First-principles data

Mg3V2O8 (space group R-3m) by SevenNet-0 (machine-learned potential) → cell volume per atom 11.4 Å³ per atom